DFT results

Al4 La2 O15 Sr6 in Cc; HSE06; mean atomic volume: 14.1 Å^3/atom